RhGa on β-Ga2O3(010) was studied in DFT (r2SCAN), where its interface energy equals 1.55 J m-2.